First-principles data

r2SCAN+rVV10 run on Rb2NiP2 (Cmcm, No. 63) finished: nearest-neighbour spacing d(P–P) = 2.18 Å, nearest-neighbour bond length d(Ni–P) = 2.23 Å, nearest-neighbour bond length d(Rb–Ni) = 3.29 Å, nearest-neighbour bond length d(Rb–P) = 3.40 Å
r2SCAN run on Ca4ZnGa3 (Pmm2, No. 25) finished: nearest-neighbour bond length d(Zn–Ga) = 2.61 Å, nearest-neighbour spacing d(Ga–Ga) = 2.71 Å, nearest-neighbour bond length d(Ca–Zn) = 3.09 Å, nearest-neighbour bond length d(Ca–Ga) = 3.13 Å